When gaseous FeBr2(CO)2 (name: dibromodicarbonyliron) is calculated with binary-encounter-Bethe (BEB) theory on G0W0 levels//ωB97X-D3(BJ) (remark: not checked against measurements), the total electron-impact ionization cross section at 70 eV is 17.3 Å², the total electron-impact ionization cross section at 100 eV is 17.0 Å², the total electron-impact ionization cross section at 200 eV is 14.0 Å², the total electron-impact ionization cross section at 500 eV is 8.53 Å² and the total electron-impact ionization cross section at 1000 eV is 5.28 Å².
We ran harmonic transition-state theory on RPBE//rev-vdW-DF2 on the reaction Ti(N(CH3)2)2Cl2* → Ti(CH3NCH2)(N(CH3)2)Cl2* + H* on Al-terminated γ-TiAl(110) precovered with 5.8 C2H5 per nm² (1.37 nm² cell) (remark: the surface itself rearranges; may include a further rebuilding of the surface; may be too fast, as any rise to the separated fragments isn't counted) and found that its log10 of the reaction probability per collision from the gas (300 °C, if the layer doesn't block it) is -31.2.
We ran DFT-HSE06 on the Hf-N pair (HfSi–NO) in alpha-quartz silica (charge +2, spin 1/2, about C1 symmetry) and found that its net spin on all the Hf atoms is 0.01 electrons, its net spin on all the N atoms is 0.61 electrons, its net spin on all the O atoms is 0.37 electrons and its net spin on all the Si atoms is 0.01 electrons.
When randomly placed Cl atoms on Ni sites in nickel monoaluminide (NiAl) (Pm-3m, cubic) (6.1 per 100 lattice sites, or 12% of the Ni sites) is calculated with DFT-PBEsol (remark: many defects may have changed form on relaxing), the shortest distance from Cl to the nearest Cl is 2.70 Å, the shortest distance from Cl to the nearest Ni is 2.17 Å, the shortest distance from Cl to the nearest Al is 2.24 Å, the shortest distance from Ni to the nearest Ni is 2.51 Å, the shortest distance from Ni to the nearest Al is 2.26 Å and the shortest distance from Al to the nearest Al is 2.52 Å.
When substitutional Sn on the Mo site in amorphous MoN (mean over sites) is calculated with PBEsol on r2SCAN geometries (remark: not checked against measurements; a learned potential made the glass; sites were chosen for an easy hop of the host's atom), the binding energy to a neighbouring Mo vacancy (positive if they attract) is 0.91 eV.
When W substituting for Ti (WTi) in rutile (titanium dioxide) (charge 0, spin 1, about Cs symmetry, nucleus: Ti with 6 O at 1.88 to 2.01 Å, 2.89 Å from the atom with the most spin) is calculated with DD-PBE0 on HSE06 geometries (remark: hardly checked against measurements for such a metal; the orbital term is left out, and may be large), the axial ⁴⁷Ti hyperfine coupling b (A∥ = a + 2b) is -0.71 MHz.
We ran DD-PBE0 on HSE06 geometries on C on O's site next to interstitial Li in beta-Ga2O3 (C2/m) (charge 0, spin 1/2, on the O site with 4 Ga at a mean 2.01 Å, about C1 symmetry, nucleus: O with 3 Ga at 1.84 to 1.96 Å, 3.03 Å from the atom with the most spin) (remark: this charge is never the stable one) and found that its isotropic ¹⁷O hyperfine coupling a is -20.9 MHz, its axial ¹⁷O hyperfine coupling b (A∥ = a + 2b) is -4.56 MHz, its quadrupole coupling eQVzz/h of ¹⁷O is 6.75 MHz and its net spin on the atom (in its Voronoi cell) is 0.027 electrons.
We ran r2SCAN+rVV10 on one Sr atom on a substrate-free 1T-PtSe$_2$ single layer with an isolated Se vacancy in the upper atomic plane of Se (at the transition state for passing through) (remark: the spin state depends on the k-mesh) and found that its Hirshfeld moment of Sr is 0.03 μB and its net spin moment is 2 μB.
When interstitial H near the SiO$_2$/GaN(1-100) interface (0.1 Å into the amorphous SiO2 from interface 1, bonded to 1 O at charge +1, bonded to 1 Si at charge -1) is calculated with DFT-HSE06 (remark: one site in one model; its depth differs with its charge; this method missed its lab check), the transition level above valence band of GaN (+1/-1) is 2.97 eV, the transition level below conduction band of GaN (+1/-1) is 0.24 eV, the transition level above valence band of amorphous SiO2 (+1/-1) is 3.86 eV and the transition level below conduction band of amorphous SiO2 (+1/-1) is 3.61 eV.
When a free-standing ZrO$_2$ slab (parent phase: polar orthorhombic Pca21, orientation: (010), cation layers: 6) (polar axis c, 2×1 cell, bare, doped with 1 Sr for Zr and 1 O vacancy per 54 Å² cell, dopants in the second cation layer) is calculated with r2SCAN+rVV10 (remark: not checked against measurements), the mean change on doping in the bond vectors of cation layer 1 (counted from the face near the dopants) is 0.59 Å, the mean change on doping in the bond vectors of cation layer 2 (counted from the face near the dopants) is 0.77 Å, the mean change on doping in the bond vectors of cation layer 3 (counted from the face near the dopants) is 0.55 Å, the mean change on doping in the bond vectors of cation layer 4 (counted from the face near the dopants) is 0.28 Å, the mean change on doping in the bond vectors of cation layer 5 (counted from the face near the dopants) is 0.09 Å and the mean change on doping in the bond vectors of cation layer 6 (counted from the face near the dopants) is 0.03 Å.
When gaseous RhO2 (name: rhodium dioxide) is calculated with binary-encounter-Bethe (BEB) theory on G0W0 levels//ωB97X-D3(BJ) (remark: not checked against measurements), the peak total electron-impact ionization cross section is 8.14 Å² and the electron energy at the peak of the ionization cross section is 92 eV.
We ran ωB97M-V/SMD//B3LYP-D4 with no outer waters on the aqueous conversion of [Hf(C6H5O)(OH)3(H2O)2] (distorted octahedral, singlet, ligand bound by 1 phenolic O) to [Hf(C6H5O)(OH)3(H2O)] (trigonal bipyramidal, singlet, ligand bound by 1 phenolic O) (balanced by liquid water; ligand, in any protonation state: phenolate) (remark: not checked against measurements) and found that its standard Gibbs energy change at 25 °C is 20.8 kJ/mol.
When gaseous [AlF3]2 (name: aluminium trifluoride dimer) is calculated with G0W0@ωB97X-D3(BJ)//ωB97X-D3(BJ), the binding energy of occupied level 1 (counted from the highest, with levels of like energy grouped) is 15.8 eV.
We ran r2SCAN on r2SCAN+rVV10 geometries on a Cl atom (bonded to Si of the surface) of reacted HCl (split into Cl (on Si) and H (on C)) on bare 4H-SiC(11-20) (coverage 0.93 per nm²) (remark: other products may be lower) and found that its Bader charge of Cl (ground state) is -0.78 e, its Bader charge of Cl (with the core hole, counting its charge) is -0.01 e and its adsorbate's gain of Bader electrons with the core hole (which overstates the charge transfer) is 0.23.
When HCOOH* decomposition to HCOO* and H* on the (111) face of iridium carrying 1.9 acetylacetonate groups per square nanometer (1.61 nm² cell, acac: acetylacetonate) is calculated with RPBE//rev-vdW-DF2 (remark: any barrier to entering the layer is left out), the energy of the transition state relative to the gas-phase reactant is 0.27 eV.
We ran B3LYP-D4/C-PCM on the second intermediate along the pathway by which HF breaks the Al–P bond of AlCl2(H2O)-PH2 (a cluster representing AlP) in water (3 further explicit waters, etchant at 1 mol/L, a path on which the metal first binds the new group; at this point: with the bond whole and a new group other than water on the metal) and found that its Al-P distance (bond to the leaving group) is 2.594 Å, its Al-F distance (new bond) is 1.761 Å and its angle between the new bond and the bond to the leaving group is 177 degrees.